According to r²SCAN+SOC, substitutional sulfur on the nitrogen site ($\mathrm{S_{N}}$) in δ′-Ti$_{2}$N (1 in 10) (remark: doubtful: it includes the strain energy of another functional's geometry) has a ΔE$_{sub}$ of 2.57 eV.
At the MACE-MPA-0 (machine-learned potential) level, the (11$\bar{2}$0) facet of cerium silver germanide CeAgGe (No. 186) (9.0 Å film) shows a specific surface energy of 1.02 J m⁻².
At the GGA-PBEsol level, the (0001) facet of UPt$_{3}$ intermetallic (No. 194) (9.9 Å film) shows a mean nearest-neighbour (NN) spacing of 2.818 angstrom, a geometric slab thickness excluding atomic radii of 7.394 angstrom and a minimum interatomic distance of 2.805 angstrom.
According to PBE0, substitutional barium on the strontium site ($\mathrm{Ba_{Sr}}$) (site 2 of 2) in sodium strontium thallium chloride NaSr$_{2}$TlCl$_{6}$ (No. 146) (1 in 8) has a calculated width of the largest electronic gap close to E$_{F}$ of 6.111 eV and a calculated E$_{gap}$ (HOMO-LUMO) of 6.111 eV.
At the r²SCAN level, Ag$_{5}$Al$_{2}$ intermetallic (No. 166) shows a volume per atom of 16.8 Å3/atom.
According to GGA-PBEsol, a neutral oxygen self-interstitial ($\mathrm{O_{i}}$) in cubic Co$_{3}$O$_{4}$ (28-atom cell) has a total spin moment m$_{s}$ of the cell of 0.000 Bohr magnetons and a largest local spin magnetic moment μ$_{spin}$ of 2.118 Bohr magnetons.
At the r²SCAN+D3(BJ)-ATM level, As substituting for O (next to 2 Ca and 4 Sr) in Sr3CaO4 (Pm-3m) (1 in 16) shows a total spin moment m$_{s}$ of the cell of 1 Bohr magnetons and a largest local spin magnetic moment μ$_{spin}$ of 0.543 Bohr magnetons.
At the HISS level, the cadmium mercury sulfide CdHg$_{2}$S$_{3}$ (No. 36) shows a calculated width of the largest electronic gap close to E$_{F}$ of 1.488 eV and a calculated E$_{gap}$ (HOMO-LUMO) of 1.488 eV.
According to r²SCAN+SOC, the (110) facet of gold oxide AuO (No. 88) (12.0 Å film) (remark: doubtful: it includes the strain energy of another functional's geometry) has a specific surface energy of 0.75 J m⁻².
According to OFR2, the hafnium bismuth silicide Hf$_{9}$BiSi$_{5}$ (No. 65) (close pair) has a D(E) averaged from about 0.4 eV below to about 0.4 eV above E$_{F}$ of 0.605 states/eV per atom.
According to HSE06, the (100) facet of copper niobium oxide CuNb$_{2}$O$_{6}$ (No. 2) (3.6 Å film) (remark: not the ground state) has a calculated bandgap of 3.17 eV. Experimentally, CuNb2O6 (phase not stated) has a band gap of 1.9 eV (powder, p-type, solution combustion synthesis, calcined at 600 C).
According to SevenNet-0+D3(BJ) (machine-learned potential), a freestanding sheet of bismuth bromide BiBr$_{3}$ (No. 14) (2 layers) has a cleaving energy of 0.18 J m⁻².